Calculated properties

Crystal  Case  Theory  Remark  Result
clean Ru(0001)  surface Ru atom (bonded to H and 9 Ru; level with the adsorbate-free surface's top heavy atom) beside the adsorbed product of the step Ru(EtCp)2 → Ru(EtCp)* + EtCp*, surface concentration Γ = 0.99 nm⁻²  r²SCAN on r²SCAN+rVV10 geometries  the product may have lower forms  Bader charge of Ru (ground state) 0.01 e; Bader charge of Ru (with the core hole, counting its charge) -0.26 e
α-cristobalite SiO2(101) with 4.9 single silanols per nm²  Ru atom (in HORu; bonded to O, and to O of the surface) of the adsorbed product of the step O-Ru(C5H5)* + H2O + H2O → O-Ru(OH)* + CpH + H2O (earlier: RuCp2 binds at O-H and loses Cp as CpH), coverage 0.61 per nm²  r²SCAN on r²SCAN+rVV10 geometries  the product may have lower forms  Bader charge of Ru (ground state) 1.17 e; local spin moment of Ru (ground state) 3.29 μB